{"compound": "low-density amorphous InGaZnO4 (4.75 g/cm³)", "system": "Zn atom (bonded to 3 O and 1 H; to 4 O without the defect; 1.68 Å from the defect) at interstitial H (charge -1; as H on metal; nearest metals Zn at 1.6 Å, Zn at 1.7 Å, Ga at 3.7 Å, In at 3.8 Å and Zn at 3.9 Å)", "method": "HSE06 on r2SCAN geometries", "remark": "such values missed their lab check; a learned potential made the glass; usually not the lowest form at this charge; includes a lasting rearrangement of the glass", "quadrupole coupling C_Q of ⁶⁷Zn [MHz]": 13.1}